{"compound": "Co5ZnGa4", "space_group": "P4/mmm", "method": "r2SCAN meta-GGA", "field gradient Vzz (Zn) [×10²¹ V/m²]": 0.93, "field gradient's asymmetry (Zn)": 0.96, "quadrupole coupling size (Zn) [MHz]": 2.74, "highest NQR line (Zn) [MHz]": 0.729}
{"compound": "Nb2Ni2Ru", "space_group": "P4/mbm", "method": "r2SCAN meta-GGA", "resistivity times mean free path along worst axis [×10⁻¹⁶ Ω m²]": 18.8}
{"compound": "Ca3Ni2Ge3", "space_group": "Cmcm", "method": "r2SCAN meta-GGA", "unscreened plasma energy of free electrons [eV]": 3.43, "least unscreened plasma energy over polarisations [eV]": 2.54, "lowest plasmon [eV]": 14.27, "plasmonic quality −ε1/ε2 at 633 nm": 0.16, "sunlight absorbed by an opaque piece [%]": 48, "daylight through a 10 nm film [%]": 35}
{"compound": "YBi2TaO8", "space_group": "Cmmm", "method": "r2SCAN meta-GGA", "states at the Fermi level per eV per atom of its element (Y 4d)": 0.034, "states at the Fermi level per eV per atom of its element (Bi 6s)": 0.35, "states at the Fermi level per eV per atom of its element (Bi 6p)": 0.010, "states at the Fermi level per eV per atom of its element (Ta 5d)": 0.10, "states at the Fermi level per eV per atom of its element (O 2p)": 0.22}
{"compound": "TiAlGe", "space_group": "P4/nmm", "method": "r2SCAN meta-GGA", "absorption of a small sphere in water (400 to 700 nm) [μm²/μm³]": 8.5, "absorption of a small sphere in water (700 to 1350 nm) [μm²/μm³]": 3.1}
{"compound": "Heusler Co2HfSn", "space_group": "Fm-3m", "method": "r2SCAN meta-GGA", "nearest neighbours (Co–Hf) [Å]": 2.69, "nearest neighbours (Co–Sn) [Å]": 2.69}
{"compound": "K3NpO2F5", "space_group": "I4_1/amd", "method": "r2SCAN meta-GGA", "energy above hull [meV/atom]": 0.0, "cohesive energy [eV/atom]": 4.74, "density [g/cm³]": 4.21, "formation energy with spin-orbit coupling [eV/atom]": -3.212}
{"compound": "ScGaO3", "space_group": "P6_3cm", "method": "r2SCAN+SOC", "r2SCAN gap with the coupling [eV]": 3.93}